Computed values

harmonic transition-state theory on optB88-vdW//rev-vdW-DF2 gives cleavage of hydrogen from surface-bound CH₃NH₂, with CH₃NH and H both staying adsorbed, on Ni₂Al₃(10-11) terminated by aluminum (remark: the same calculation in rev-vdW-DF2 missed its lab check on barriers) a log10 of the rate constant of the forward reaction in s⁻¹ at 200 °C of 6.8, a log10 of the rate constant of the forward reaction in s⁻¹ at 300 °C of 7.9, a log10 of the rate constant of the forward reaction in s⁻¹ at 400 °C of 8.6, a log10 of the backward rate constant in site⁻¹ s⁻¹ at 300 °C and unit coverages of -1.3 and a base-10 logarithm of the reactive sticking coefficient at 300 °C of 0.0.

harmonic transition-state theory on r2SCAN+rVV10//rev-vdW-DF2 predicts that the reaction HfCp2Cl2* → HfCpCl2* + (Cp)* on Si-terminated HfSi(210) (axes b < c < a) (remark: the same calculation in rev-vdW-DF2 missed its lab check on barriers; DFT didn't follow the whole path) has a log10 of the rate constant of the forward reaction in s⁻¹ at 200 °C of 3.1, a log10 of the rate constant of the forward reaction in s⁻¹ at 300 °C of 4.8, a log10 of the rate constant of the forward reaction in s⁻¹ at 400 °C of 6.1, a log10 of the backward rate constant in site⁻¹ s⁻¹ at 300 °C and unit coverages of -2.4 and a base-10 logarithm of the reactive sticking coefficient at 300 °C of 0.0.

harmonic transition-state theory on optB88-vdW//rev-vdW-DF2 predicts that the reaction Al(EtCp)Cl* → AlCl* + (EtCp)* on Al/Ir-terminated IrAl(110) (remark: the same calculation in rev-vdW-DF2 missed its lab check on barriers; an adsorbate's ring lies on the surface, and has nearly left its metal) has a log10 of the rate constant of the forward reaction in s⁻¹ at 200 °C of 11.0, a log10 of the rate constant of the forward reaction in s⁻¹ at 300 °C of 11.4 and a log10 of the rate constant of the forward reaction in s⁻¹ at 400 °C of 11.6.

harmonic transition-state theory on optB88-vdW//rev-vdW-DF2 gives the reaction CH3CH* → CH3C* + H* on Si/Ti-terminated C54-TiSi2(131) (axes a < b < c) (remark: the same calculation in rev-vdW-DF2 missed its lab check on barriers) a log10 of the rate constant of the forward reaction in s⁻¹ at 200 °C of 5.4, a log10 of the rate constant of the forward reaction in s⁻¹ at 300 °C of 6.8, a log10 of the rate constant of the forward reaction in s⁻¹ at 400 °C of 7.7 and a log10 of the backward rate constant in site⁻¹ s⁻¹ at 300 °C and unit coverages of 8.3.

harmonic transition-state theory on optB88-vdW//rev-vdW-DF2 predicts that the reaction Rh(EtCp)(cod)* → Rh(cyclo[CH2CH2CHCHCH2CHCHCH])(EtCp)* + H* on Rh(111) precovered with 5.7 NH per nm² (1.57 nm² cell, cod: 1,5-cyclooctadiene) (remark: the same calculation in rev-vdW-DF2 missed its lab check on clean surfaces' barriers; may be too fast, as any rise to the separated fragments isn't counted) has a log10 of the rate constant of the forward reaction in s⁻¹ at 200 °C of 1.8, a log10 of the rate constant of the forward reaction in s⁻¹ at 300 °C of 3.7 and a log10 of the rate constant of the forward reaction in s⁻¹ at 400 °C of 5.1.

harmonic transition-state theory on r2SCAN+rVV10//rev-vdW-DF2 gives the reaction AlH(CH3)2* + NiCl2* → AlH(CH3)2Cl* + NiCl* on Al-terminated NiAl(100) (remark: the same calculation in rev-vdW-DF2 missed its lab check on barriers) a log₁₀(k1/s⁻¹), forward step, per site with θ = 1 for each adsorbed reactant, T = 200 °C of 8.2, a log₁₀(k1/s⁻¹), forward step, per site with θ = 1 for each adsorbed reactant, T = 300 °C of 8.9 and a log₁₀(k1/s⁻¹), forward step, per site with θ = 1 for each adsorbed reactant, T = 400 °C of 9.4.

harmonic transition-state theory on RPBE//rev-vdW-DF2 gives the reaction Ru(dmpd)2* → Ru(CH3C(CH2)CHC(CH2)CH2)(dmpd)* + H* on Ru(10-15) precovered with 5.9 O per nm² (1.69 nm² cell, dmpd: 2,4-dimethylpentadienyl) (remark: the layer rearranges into a higher form than its reference, and a lower one may exist; the search may have missed a lower arrangement of the layer; may be too fast, as any rise to the separated fragments isn't counted; the reactant is unbound in this method, so this means little) a log10 of the rate constant of the forward reaction in s⁻¹ at 200 °C of 9.9, a log10 of the rate constant of the forward reaction in s⁻¹ at 300 °C of 10.4 and a log10 of the rate constant of the forward reaction in s⁻¹ at 400 °C of 10.8.

harmonic transition-state theory on optB88-vdW//rev-vdW-DF2 gives cleavage of AlBr₂I* into AlBr₂* + I* on a D0₂₃ ZrAl₃(110) slab terminated by Al (remark: the same calculation in rev-vdW-DF2 missed its lab check on barriers; the saddle is mainly another motion than the bond's breaking) a log10 of the rate constant of the forward reaction in s⁻¹ at 200 °C of 11.9, a log10 of the rate constant of the forward reaction in s⁻¹ at 300 °C of 12.0, a log10 of the rate constant of the forward reaction in s⁻¹ at 400 °C of 12.0, a log10 of the backward rate constant in site⁻¹ s⁻¹ at 300 °C and unit coverages of 10.3 and a base-10 logarithm of the reactive sticking coefficient at 300 °C of 0.0.

harmonic transition-state theory on r2SCAN+rVV10//rev-vdW-DF2 gives WBr₅(ads) → WBr₄(ads) + Br(ads) on Si-terminated tetragonal WSi₂(112), N(CH₃)₂-precovered at 3.2 nm⁻² (in-plane cell area 1.24 nm²) (remark: the same calculation in rev-vdW-DF2 missed its lab check on clean surfaces' barriers; the barrier may be too high, as the path starts above the reactants' lowest state; the surface itself rearranges; the layer rearranges into a higher form than its reference, and a lower one may exist; may be too fast, as any rise to the separated fragments isn't counted) a log10 of the rate constant of the forward reaction in s⁻¹ at 200 °C of 6.9, a log10 of the rate constant of the forward reaction in s⁻¹ at 300 °C of 7.9, a log10 of the rate constant of the forward reaction in s⁻¹ at 400 °C of 8.7 and a log10 of the reactive uptake coefficient at 300 °C, excluding site blocking by the layer of 0.0.

harmonic transition-state theory on r2SCAN+rVV10//rev-vdW-DF2 predicts that the reaction of adsorbed Ir(CH₂CHCH₂)₃ with adsorbed H to give adsorbed Ir(CH₂CHCH₂)₂ and adsorbed CH₃CHCH₂ on Ir(211) pre-covered with 5.5 H atoms per nm² (in-plane cell area 1.82 nm²) (remark: the same calculation in rev-vdW-DF2 missed its lab check on clean surfaces' barriers; only an estimate, as no saddle converged; may be too fast, as any rise to the separated fragments isn't counted) has a log₁₀(k1/s⁻¹), forward step, per site with θ = 1 for each adsorbed reactant, T = 200 °C of 0.6, a log₁₀(k1/s⁻¹), forward step, per site with θ = 1 for each adsorbed reactant, T = 300 °C of 2.7 and a log₁₀(k1/s⁻¹), forward step, per site with θ = 1 for each adsorbed reactant, T = 400 °C of 4.2.

harmonic transition-state theory on RPBE//rev-vdW-DF2 gives the reaction Mo(CH2CHCH2)Cp(CO)2* → Mo(cyclo[CCHCHCHCH])(CH2CHCH2)(CO)2* + H* on Mo(110) precovered with 9.1 NH per nm² (in-plane cell area 1.75 nm²) (remark: the layer has a lower arrangement that the search missed; the barrier may be too high, as the path starts above the reactants' lowest state; the layer rearranges into a higher form than its reference, and a lower one may exist; may be too fast, as any rise to the separated fragments isn't counted; the reactant is unbound in this method, so this means little) a log10 of the rate constant of the forward reaction in s⁻¹ at 200 °C of -15.6, a log10 of the rate constant of the forward reaction in s⁻¹ at 300 °C of -10.6 and a log10 of the rate constant of the forward reaction in s⁻¹ at 400 °C of -7.0.

harmonic transition-state theory on RPBE//rev-vdW-DF2 gives the surface step Co(CO)₂(ads) → Co(CO)(ads) + CO(ads) on Al/Co-terminated CoAl(110) with a preadsorbed CO coverage of 6.6 nm⁻² (in-plane cell area 0.91 nm²) (remark: the program warned about an electronic state; the layer rearranges into a higher form than its reference, and a lower one may exist) a log10 of the rate constant of the forward reaction in s⁻¹ at 200 °C of 6.2, a log10 of the rate constant of the forward reaction in s⁻¹ at 300 °C of 7.5 and a log10 of the rate constant of the forward reaction in s⁻¹ at 400 °C of 8.4.